With r2SCAN on HSE06 geometries, we obtain for the W-O pair (W_Hf–O_i) in m-HfO2 (charge -1, spin 1/2, about C1 symmetry, nucleus: O with 1 W at 2.01 Å, 2 Hf at 2.14 to 2.22 Å and 1 O at 2.26 Å, part of the defect, 2.01 Å from the atom with the most spin) an oxygen-17 quadrupole coupling constant (QCC) of -3.50 MHz and a ∫(ρ↑ − ρ↓) dV over the atom's Voronoi cell of 0.036 electrons.
Calculations on the N-Zr pair (N_O–Zr_Al) in corundum (Al2O3) (charge -1, spin 1/2, about C1 symmetry, nucleus: O with 3 Al at 1.81 to 2.04 Å and 1 Zr at 2.22 Å, 2.22 Å from the atom with the most spin) with DD-PBE0 on HSE06 geometries (remark: the sign means little, as η is near 1) yield an oxygen-17 quadrupole coupling constant (QCC) of 2.55 MHz.
Calculations on a Tc substitutional on Zr (Tc_Zr) in monoclinic ZrO2 (charge 0, spin 3/2, about C1 symmetry, nucleus: O with 1 Tc at 2.02 Å and 2 Zr at 2.12 to 2.18 Å, 2.02 Å from the atom with the most spin) with r2SCAN on HSE06 geometries yield an oxygen-17 quadrupole coupling constant (QCC) of -3.62 MHz and a ∫(ρ↑ − ρ↓) dV over the atom's Voronoi cell of 0.096 electrons.
Calculations on Ir on Si's site in α-quartz SiO2 in P3221 (charge -2, spin 1/2, about C1 symmetry, nucleus: O with 1 Si at 1.58 Å and 1 Ir at 1.98 Å, 1.98 Å from the atom with the most spin) with r2SCAN on HSE06 geometries yield an oxygen-17 quadrupole coupling constant (QCC) of -4.02 MHz and a ∫(ρ↑ − ρ↓) dV over the atom's Voronoi cell of 0.094 electrons.
Calculations on a Co substitutional on Ti (Co_Ti) in rutile TiO2 in #136 (charge -2, spin 3/2, about D2h symmetry, nucleus: O with 3 Ti at 1.95 to 1.97 Å, 4.53 Å from the atom with the most spin, mean of 2 alike) with r2SCAN on HSE06 geometries yield an oxygen-17 quadrupole coupling constant (QCC) of 1.24 MHz and a ∫(ρ↑ − ρ↓) dV over the atom's Voronoi cell of 0.002 electrons.
Calculations on the B-F pair (B_Si–F_O) in HfSiO4 in #141 (charge +1, spin 1/2, about Cs symmetry, nucleus: O with 1 B at 1.43 Å and 2 Hf at 2.38 to 2.50 Å, with the most spin) with r2SCAN on HSE06 geometries yield an oxygen-17 quadrupole coupling constant (QCC) of -8.24 MHz and a ∫(ρ↑ − ρ↓) dV over the atom's Voronoi cell of 0.635 electrons.
With PBEsol on HSE06 geometries, we obtain for the Fe-Ge pair (Fe_Ga–Ge_Ga) in beta-Ga2O3 (charge 0, spin 2, on the Ga site with 4 O at a mean 1.84 Å and the Ga site with 6 O at a mean 2.00 Å, about C1 symmetry, nucleus: O with 3 Ga at 1.85 to 2.06 Å and 1 Fe at 2.09 Å, 2.09 Å from the atom with the most spin, mean of 2 alike) (remark: the sign means little, as η is near 1) an oxygen-17 quadrupole coupling constant (QCC) of 2.83 MHz.
Calculations on the N-Y pair (N_O–Y_Zr) in HfZrO4 in #7 (polar orthorhombic phase, Hf and Zr in alternate (001) planes, charge +3, spin 1/2, on the O site with 1 Hf and 2 Zr at a mean 2.11 Å, about C1 symmetry, nucleus: O with 2 Hf at 2.06 to 2.36 Å and 2 Zr at 2.16 to 2.22 Å, 3.5 Å from the atom with the most spin) with HSE06 hybrid DFT (remark: the sign means little, as η is near 1) yield an oxygen-17 quadrupole coupling constant (QCC) of 0.99 MHz and a nuclear quadrupole coupling asymmetry η of 0.90.
With DD-PBE0 on HSE06 geometries, we obtain for a Sb substitutional on La (Sb_La) in A-type La2O3 (charge -1, spin 1/2, about Cs symmetry, nucleus: O with 3 La at 2.28 to 2.33 Å, 3.02 Å from the atom with the most spin) (remark: this charge is never the stable one; the sign means little, as η is near 1) an oxygen-17 quadrupole coupling constant (QCC) of 1.01 MHz.
Calculations on the Mg-H pair (Mg_Ti–H_i) in antiferrodistortive SrTiO3 (charge 0, spin 1/2, about C1 symmetry, nucleus: O with 1 H at 1.82 Å, 1 Ti at 1.86 Å, 1 Mg at 2.07 Å and 3 Sr at 2.71 to 2.92 Å, 2.76 Å from the atom with the most spin) with r2SCAN on HSE06 geometries (remark: this charge is never the stable one; some of the distortion may be the host's own) yield an oxygen-17 quadrupole coupling constant (QCC) of 1.09 MHz and a ∫(ρ↑ − ρ↓) dV over the atom's Voronoi cell of 0.065 electrons.